At the r2SCAN level, ordered B-for-Ge substitution (1 per 16 Ge sites) in germanium (Ge) [Fd-3m, cubic] (electrically neutral F-43m cell of Ge15B, shear loading along [11-2] on (111), fully relaxed apart from the imposed shear) shows an interatomic distance of the Ge-Ge neighbours stretched most by the load at 0% strain in shear of 2.478 Å, an interatomic distance of the Ge-Ge neighbours stretched most by the load at 1.4% strain in shear of 2.482 Å, an interatomic distance of the Ge-Ge neighbours stretched most by the load at 3.5% strain in shear of 2.489 Å, an interatomic distance of the Ge-Ge neighbours stretched most by the load at 7% strain in shear of 2.503 Å, an interatomic distance of the Ge-Ge neighbours stretched most by the load at 10.5% strain in shear of 2.519 Å and an interatomic distance of the Ge-Ge neighbours stretched most by the load at 14% strain in shear of 2.538 Å.